Simulation summary

| Crystal | Theory | Smallest bond length between Mo of the adsorbate and Si of the surface [angstrom] | Minimum Mo-Mo bond length between adsorbate and surface [angstrom] | Smallest bond length between N of the adsorbate and Si of the surface [angstrom] | Maximum C-C bond length within the adsorbate [angstrom] | max. Mo-N bond length (adsorbate) [angstrom] | max. C-N bond length (adsorbate) [angstrom] |
|---|---|---|---|---|---|---|---|
| Mo((CH3)3CN)(N(CH3)2)2 adsorbed on Si-terminated hexagonal MoSi2(10-11) | rev-vdW-DF2 | 2.46 | 3.23 | 1.75 | 1.54 | 2.38 | 1.49 |